{"formula": "a-InGaZnO4 at a low density of 5.53 g/cm³", "case": "Zn atom (bonded to 4 O; 3.28 Å from the defect) at an O vacancy (charge 0; the missing O was bonded to 1 Ga and 2 Zn; nearest metals Zn at 1.7 Å, Ga at 1.9 Å, Zn at 2.5 Å, Zn at 3.3 Å and Ga at 3.8 Å)", "xc": "r2SCAN", "remark": "not checked against measurements; a learned potential made the glass; it may ionize in a larger cell; with the core hole its sign may differ", "initial-state Zn 1s binding-energy shift (relative to its element's mean in the defect-free film) [eV]": -0.49, "initial-state Zn 1s binding-energy shift (relative to the same atom without the defect) [eV]": -0.09}